Simulation summary

Formula  Space group  System  Method  Remark  Result
MoRh3Zn2  P4/mmm  (110) surface, 8.0 Å film  BEEF-vdW  doubtful: it includes the strain energy of another functional's geometry  surface energy 1.88 J/m2
TaNb2Si2  P4/mbm  (100) surface, 10.0 Å film  optB88-vdW  -  density of states within about 0.2 eV of the Fermi level 0.624 states/eV per atom
EuCoRuSi2  I-4m2  -  v2-sregTM  -  density of states within about 0.4 eV of the Fermi level 1.331 states/eV per atom; spin polarisation near the Fermi level 64.68 %; largest spin moment on one atom 6.347 μB
zircon-type ZrSiO4  -  lithium at the silicon position (Li_Si), 1 out of 6  DFT (r2SCAN)  -  net spin moment of the cell 3 μB; largest spin moment on one atom 0.527 μB